Crystal	Symmetry	Functional	Result
CsSCN (cesium thiocyanate)	Pnma, no. 62	vdW-DF-cx	C$_{33}$ 28.0 GPa; C$_{44}$ 2.1 GPa; C$_{66}$ 3.4 GPa
cadmium rhenium oxide (Cd$_2$Re$_2$O$_7$)	Fd$\bar{3}$m, no. 227	rev-vdW-DF2	ΔH$_f$ -1.48 eV per atom